Calculations on La2Pd4InGe3 in No. 115 with r2SCAN yield a worst-axis resistivity scaling figure of merit ρ0 × λ of 24.1 ×10⁻¹⁶ Ω m². With r2SCAN, we obtain for Ca2Pd5Zn5 in No. 47 a worst-axis resistivity scaling figure of merit ρ0 × λ of 25.9 ×10⁻¹⁶ Ω m². With r2SCAN, we obtain for Ba2Mg16Zn in No. 160 a worst-axis resistivity scaling figure of merit ρ0 × λ of 26.3 ×10⁻¹⁶ Ω m². With r2SCAN, we obtain for YWC2 in No. 62 a worst-axis resistivity scaling figure of merit ρ0 × λ of 34.1 ×10⁻¹⁶ Ω m². Calculations on NaRh2(P2O7)2 in No. 2 with r2SCAN yield a worst-axis resistivity scaling figure of merit ρ0 × λ of 177 ×10⁻¹⁶ Ω m² and a charge-current spin polarization Pj of -100 %. Calculations on Zn in P63/mmc with r2SCAN yield a worst-axis resistivity scaling figure of merit ρ0 × λ of 10.7 ×10⁻¹⁶ Ω m². With r2SCAN, we obtain for CrNpOSe2 in No. 12 a worst-axis resistivity scaling figure of merit ρ0 × λ of 395 ×10⁻¹⁶ Ω m² and a charge-current spin polarization Pj of 100 %. Calculations on Ta2Cu in I4/mcm with r2SCAN yield a worst-axis resistivity scaling figure of merit ρ0 × λ of 15.3 ×10⁻¹⁶ Ω m². Calculations on La2Ni9Zn in No. 65 with r2SCAN yield a worst-axis resistivity scaling figure of merit ρ0 × λ of 15.8 ×10⁻¹⁶ Ω m² and a charge-current spin polarization Pj of 15 %. Calculations on Pt2SnSi in No. 59 with r2SCAN yield a worst-axis resistivity scaling figure of merit ρ0 × λ of 18.9 ×10⁻¹⁶ Ω m². With r2SCAN+rVV10, we obtain for CuIrTe4 in No. 12 a worst-axis resistivity scaling figure of merit ρ0 × λ of 38.4 ×10⁻¹⁶ Ω m². Calculations on SrPt4Zn8 in No. 139 with r2SCAN yield a worst-axis resistivity scaling figure of merit ρ0 × λ of 19.1 ×10⁻¹⁶ Ω m². Calculations on BaLaPd4In2 in No. 187 with r2SCAN yield a worst-axis resistivity scaling figure of merit ρ0 × λ of 40.9 ×10⁻¹⁶ Ω m². Calculations on Sc2Ni12Si7 in No. 147 with r2SCAN yield a worst-axis resistivity scaling figure of merit ρ0 × λ of 32.9 ×10⁻¹⁶ Ω m². Calculations on NiPd4ZnGa2 in No. 123 with r2SCAN yield a worst-axis resistivity scaling figure of merit ρ0 × λ of 16.6 ×10⁻¹⁶ Ω m² and a charge-current spin polarization Pj of 18 %. Calculations on Ni2RhIr2 in No. 12 with r2SCAN yield a worst-axis resistivity scaling figure of merit ρ0 × λ of 11.0 ×10⁻¹⁶ Ω m². With r2SCAN, we obtain for Y4CuAl3 in No. 123 a worst-axis resistivity scaling figure of merit ρ0 × λ of 24.3 ×10⁻¹⁶ Ω m². With r2SCAN, we obtain for VWIr3 in P-1 a worst-axis resistivity scaling figure of merit ρ0 × λ of 16.8 ×10⁻¹⁶ Ω m². With r2SCAN+rVV10, we obtain for Ba6P2SBr2 in No. 12 a worst-axis resistivity scaling figure of merit ρ0 × λ of 73.0 ×10⁻¹⁶ Ω m² and a charge-current spin polarization Pj of -6 %. Calculations on Mn3Al9Ge in No. 194 with r2SCAN yield a worst-axis resistivity scaling figure of merit ρ0 × λ of 26.0 ×10⁻¹⁶ Ω m². Calculations on YMg2Au2 in No. 11 with r2SCAN yield a worst-axis resistivity scaling figure of merit ρ0 × λ of 22.7 ×10⁻¹⁶ Ω m². Calculations on TaFeRhPt in No. 47 with r2SCAN yield a worst-axis resistivity scaling figure of merit ρ0 × λ of 20.0 ×10⁻¹⁶ Ω m² and a charge-current spin polarization Pj of -56 %. Calculations on Au5In in No. 155 with r2SCAN yield a worst-axis resistivity scaling figure of merit ρ0 × λ of 10.7 ×10⁻¹⁶ Ω m². With r2SCAN, we obtain for La3Ir2Ge7 in No. 65 a worst-axis resistivity scaling figure of merit ρ0 × λ of 40.7 ×10⁻¹⁶ Ω m². Calculations on platinum monoboride (PtB) in No. 2 with r2SCAN yield a worst-axis resistivity scaling figure of merit ρ0 × λ of 21.0 ×10⁻¹⁶ Ω m². Calculations on Sr2Au6In in P-3m1 with r2SCAN yield a worst-axis resistivity scaling figure of merit ρ0 × λ of 28.2 ×10⁻¹⁶ Ω m². With r2SCAN, we obtain for Ca6Zn5In in No. 65 a worst-axis resistivity scaling figure of merit ρ0 × λ of 16.4 ×10⁻¹⁶ Ω m². Calculations on Bi2CuMnS5 in No. 36 with r2SCAN yield a worst-axis resistivity scaling figure of merit ρ0 × λ of 359 ×10⁻¹⁶ Ω m² and a charge-current spin polarization Pj of 100 %. Calculations on YScIr in P-62m with r2SCAN yield a worst-axis resistivity scaling figure of merit ρ0 × λ of 17.3 ×10⁻¹⁶ Ω m². With r2SCAN+rVV10, we obtain for K4Pu3ZrS8 in R-3m a worst-axis resistivity scaling figure of merit ρ0 × λ of 298 ×10⁻¹⁶ Ω m² and a charge-current spin polarization Pj of 100 %. Calculations on La2ScPt4Sn3 in No. 115 with r2SCAN yield a worst-axis resistivity scaling figure of merit ρ0 × λ of 33.6 ×10⁻¹⁶ Ω m². Calculations on Y5ScAg4 in No. 123 with r2SCAN yield a worst-axis resistivity scaling figure of merit ρ0 × λ of 95.6 ×10⁻¹⁶ Ω m².